DFT results

Crystal  Space group  Case  Theory  Result  measured
monoclinic Ga2InAsSb2  Cm  -  PBEsol  cell parameter a 14.34 Å; b 4.315 Å; c-axis lattice parameter 12.18 Å  -
B1 lead monosulfide  -  -  PBEsol  cell parameter a 5.902 Å  a = 5.936 Å (halite, 298 K)
rhombohedral Al2AgPd4Li  R-3m  Cu atom occupying an Ag lattice site (Cu_Ag), 1 in every 4 substituted  PBEsol  cell parameter a 4.267 Å; c-axis lattice parameter 21.09 Å; average nearest-neighbor distance at the 14-coordinate dopant site 2.784 Å; relative change in volume per atom -1.264 %  -
monoclinic NbTaP2  C2  -  PBEsol  cell parameter a 4.689 Å; b 11.28 Å; c-axis lattice parameter 7.412 Å; theoretical density 8.994 g/cm3; average distance from each atom to its closest neighbor 2.513 Å; lattice angle β of the conventional cell 108.4 degrees  -